Computed values

| crystal | system | method | remark | minimum energy thermochemically required for the reaction at 0 K [eV] |
|---|---|---|---|---|
| the gas-phase dissociative ionization e⁻ + Rh(EtCp)(CO) → Rh(EtCp) + CO⁺ + 2 e⁻ | - | ωB97M-V//ωB97X-D3(BJ) | not checked against measurements; a ground state's spin is unsure | 16.00 |
| SiH⁺ formation from gas-phase SiH2 (e⁻ + SiH2 → SiH⁺ + H + 2e⁻) | - | r²SCAN-D4//ωB97X-D3(BJ) | not checked against measurements | 11.31 |
| gas-phase DEA reaction SiFCl2I + e⁻ → SiCl2I⁻ + F | - | PBE0-D3(BJ)//ωB97X-D3(BJ) | not checked against measurements | 3.23 |
| gas-phase dissociative ionization e⁻ + GeH3(OSiMe3) → GeH2(OSiMe3) + H⁺ + 2 e⁻ | - | B2GP-PLYP-D3(BJ)//ωB97X-D3(BJ) | not checked against measurements | 17.04 |
| gas-phase dissociative electron attachment e⁻ + SnH2Me → SnHMe + H⁻ | - | B2GP-PLYP-D3(BJ)//ωB97X-D3(BJ) | not checked against measurements | 1.39 |
| OH⁻ formation from TiO(OH) by gas-phase DEA with loss of neutral TiO | - | PBE0-D3(BJ)//ωB97X-D3(BJ) | not checked against measurements | 2.87 |
| gas-phase dissociative attachment (e + Zr(NH2) → NH2 + Zr⁻) | - | r²SCAN-D4//ωB97X-D3(BJ) | not checked against measurements; a ground state's spin is unsure; an atom's spin-orbit lowering may be too small | 3.28 |
| RhCl⁺ + NH2 + 2e⁻ channel in electron ionization of gas-phase RhCl(NH2) | - | r²SCAN-D4//ωB97X-D3(BJ) | not checked against measurements; a ground state's spin is unsure | 11.37 |
| the gas-phase dissociative electron attachment e⁻ + OsBr → Os⁻ + Br | - | PBE0-D3(BJ)//ωB97X-D3(BJ) | not checked against measurements; includes a large, rough spin-orbit shift | 2.16 |
| gas-phase DEA reaction AlFI2 + e⁻ → AlI2⁻ + F | - | CCSD(T)//ωB97X-D3(BJ) | not checked against measurements | 3.86 |
| gas-phase dissociative electron attachment e⁻ + Hguan → (CH3)2CHNHC(N(CH3)2)NC(CH3)2 + H⁻ | parent molecule: N,N'-diisopropyl-N'',N''-dimethylguanidine | B2GP-PLYP-D3(BJ)//ωB97X-D3(BJ) | not checked against measurements | 3.23 |
| the gas-phase ion-pair formation e⁻ + MoCl3(PMe3) → MoCl2(PMe3)⁺ + Cl⁻ + e⁻ | - | r²SCAN-D4//ωB97X-D3(BJ) | not checked against measurements; a ground state's spin is unsure | 6.85 |
| gas-phase dissociative ionization e⁻ + SiMe3(tBu) → SiMe2(tBu)⁺ + CH3 + 2 e⁻ | - | r²SCAN-D4//ωB97X-D3(BJ) | not checked against measurements | 9.74 |
| dissociative electron attachment to gas-phase CHFBrI yielding F⁻ and CHBrI | - | ωB97M-V//ωB97X-D3(BJ) | not checked against measurements | 1.22 |
| gas-phase dissociative ionization e⁻ + SiMe3(NEt2) → SiMe3⁺ + NEt2 + 2 e⁻ | - | ωB97M-V//ωB97X-D3(BJ) | not checked against measurements | 10.15 |
| the gas-phase dissociative electron attachment e⁻ + VOBr2 → VOBr + Br⁻ | - | B2GP-PLYP-D3(BJ)//ωB97X-D3(BJ) | not checked against measurements | 0.42 |
| gas-phase dissociative ionization e⁻ + SnMe3(OiPr) → SnMe3⁺ + OiPr + 2 e⁻ | - | PBE0-D3(BJ)//ωB97X-D3(BJ) | not checked against measurements | 9.68 |
| gas-phase dissociative ionization e⁻ + SiH2(PMe3) → SiH2⁺ + PMe3 + 2 e⁻ | - | r²SCAN-D4//ωB97X-D3(BJ) | not checked against measurements | 10.80 |
| gas-phase dissociative ionization e⁻ + GaMe2(OiPr) → GaMe(OiPr) + CH3⁺ + 2 e⁻ | - | ωB97M-V//ωB97X-D3(BJ) | not checked against measurements | 12.95 |
| gas-phase electron-impact dissociative ionization SnH2F + e⁻ → F⁺ + SnH2 + 2e⁻ | - | ωB97M-V//ωB97X-D3(BJ) | not checked against measurements | 21.30 |
| electron-impact fragmentation of YH2(OH) gas into the positive ion YH2⁺ and the negative ion OH⁻ | - | CCSD(T)//ωB97X-D3(BJ) | not checked against measurements | 10.14 |
| gas-phase dissociative electron attachment e⁻ + AlMe3(SMe2) → AlMe2(SMe2) + CH3⁻ | - | ωB97M-V//ωB97X-D3(BJ) | not checked against measurements | 3.69 |
| gas-phase dissociative electron attachment e⁻ + AsH(NHMe)2 → As(NHMe)2⁻ + H | - | B2GP-PLYP-D3(BJ)//ωB97X-D3(BJ) | not checked against measurements | 2.10 |
| gas-phase DEA reaction CaI2 + e⁻ → CaI⁻ + I | - | B2GP-PLYP-D3(BJ)//ωB97X-D3(BJ) | not checked against measurements | 2.26 |
| dissociative electron attachment to gas-phase AlBr2 yielding Br⁻ and AlBr | - | CCSD(T)//ωB97X-D3(BJ) | not checked against measurements | -0.96 |
| electron-impact ion-pair formation from gas-phase Si(GeH3)F3 producing SiF3⁻ and GeH3⁺ | - | r²SCAN-D4//ωB97X-D3(BJ) | not checked against measurements | 9.19 |
| the gas-phase dissociative ionization e⁻ + Sb(iPr)Cl2 → Sb(iPr)Cl + Cl⁺ + 2 e⁻ | - | PBE0-D3(BJ)//ωB97X-D3(BJ) | not checked against measurements | 16.44 |
| the gas-phase dissociative electron attachment e⁻ + SiMe3(OtBu) → SiMe3⁻ + OtBu | - | PBE0-D3(BJ)//ωB97X-D3(BJ) | not checked against measurements | 4.06 |
| gas-phase dissociative electron attachment e⁻ + AlMe(iPr) → Al(iPr) + CH3⁻ | - | PBE0-D3(BJ)//ωB97X-D3(BJ) | not checked against measurements | 2.07 |
| the gas-phase ion-pair formation e⁻ + MoF5(NHMe) → MoF4(NHMe)⁺ + F⁻ + e⁻ | - | ωB97M-V//ωB97X-D3(BJ) | not checked against measurements | 9.01 |
| Rh(NH2)⁺ formation from gas-phase RhF(NH2) (e⁻ + RhF(NH2) → Rh(NH2)⁺ + F + 2e⁻) | - | ωB97M-V//ωB97X-D3(BJ) | not checked against measurements; a ground state's spin is unsure | 11.70 |
| gas-phase ion-pair formation e⁻ + MnCp → Mn⁺ + Cp⁻ + e⁻ | - | PBE0-D3(BJ)//ωB97X-D3(BJ) | not checked against measurements | 7.99 |